DFT results

At the DFT (r2SCAN) level, Tc3Ir (P63/mmc) shows a shortest Tc–Tc distance of 2.65 angstrom and a nearest-neighbour Tc–Ir distance of 2.71 angstrom.

According to DFT (r2SCAN), Ca2MgNiGa6 (#164) has a nearest-neighbour Ni–Ga distance of 2.35 angstrom, a nearest-neighbour Mg–Ga distance of 2.85 angstrom and a nearest-neighbour Ca–Ga distance of 3.17 angstrom.

At the r2SCAN+U level, Ca2NiCoSi4O12 (#5) shows a nearest-neighbour Si–O distance of 1.59 angstrom, a nearest-neighbour Ni–O distance of 2.06 angstrom, a nearest-neighbour Co–O distance of 2.07 angstrom and a nearest-neighbour Ca–O distance of 2.33 angstrom.

According to DFT (r2SCAN), Ti8GaGe2 (#12) has a nearest-neighbour Ti–Ge distance of 2.64 angstrom, a shortest Ti–Ti distance of 2.71 angstrom and a nearest-neighbour Ti–Ga distance of 2.80 angstrom.

According to DFT (r2SCAN), Sc5Rh2PdIn2 (P4/mbm) has a nearest-neighbour Sc–Rh distance of 2.59 angstrom, a nearest-neighbour Sc–Pd distance of 2.85 angstrom and a nearest-neighbour Rh–In distance of 3.01 angstrom.

At the r2SCAN+rVV10 level, Ag2CuIBr2 (#36) shows a nearest-neighbour Cu–Br distance of 2.44 angstrom, a nearest-neighbour Cu–I distance of 2.57 angstrom and a nearest-neighbour Ag–Br distance of 2.67 angstrom.

At the DFT (r2SCAN) level, LuTa7O19 (P-6c2) shows a nearest-neighbour Ta–O distance of 1.91 angstrom and a nearest-neighbour Lu–O distance of 2.36 angstrom.

At the DFT (r2SCAN) level, NaLiReF6 (P-31c) shows a nearest-neighbour Re–F distance of 1.96 angstrom, a nearest-neighbour Li–F distance of 2.03 angstrom and a nearest-neighbour Na–F distance of 2.30 angstrom.

At the r2SCAN+rVV10 level, Tl5Ca3Cl12 (#189) shows a nearest-neighbour Ca–Cl distance of 2.71 angstrom and a nearest-neighbour Tl–Cl distance of 3.07 angstrom.

At the DFT (r2SCAN) level, LiNbOsGe (#216) shows a nearest-neighbour Li–Ge distance of 2.65 angstrom, a nearest-neighbour Li–Nb distance of 2.65 angstrom and a nearest-neighbour Nb–Os distance of 2.65 angstrom.

At the DFT (r2SCAN) level, Mg6InGa (#12) shows a nearest-neighbour Mg–Ga distance of 3.05 angstrom, a shortest Mg–Mg distance of 3.05 angstrom and a nearest-neighbour Mg–In distance of 3.12 angstrom.

At the DFT (r2SCAN) level, Sr2AlZrS5 (Cmc21) shows a nearest-neighbour Al–S distance of 2.19 angstrom, a nearest-neighbour Zr–S distance of 2.50 angstrom and a nearest-neighbour Sr–S distance of 2.97 angstrom.

According to r2SCAN+rVV10, Sr2SeBr2 (#166) has a nearest-neighbour Sr–Br distance of 3.03 angstrom and a nearest-neighbour Sr–Se distance of 3.14 angstrom.

At the r2SCAN+U level, FeAlTeO6 (P-31c) shows a nearest-neighbour Al–O distance of 1.90 angstrom, a nearest-neighbour Te–O distance of 1.92 angstrom and a nearest-neighbour Fe–O distance of 2.07 angstrom.

At the DFT (r2SCAN) level, Ti7Al6 (#166) shows a shortest Ti–Ti distance of 2.33 angstrom, a shortest Al–Al distance of 2.57 angstrom and a nearest-neighbour Ti–Al distance of 2.65 angstrom.

At the DFT (r2SCAN) level, NaLiCr2N4 (#82) shows a nearest-neighbour Cr–N distance of 1.77 angstrom, a nearest-neighbour Li–N distance of 2.24 angstrom and a nearest-neighbour Na–N distance of 2.34 angstrom.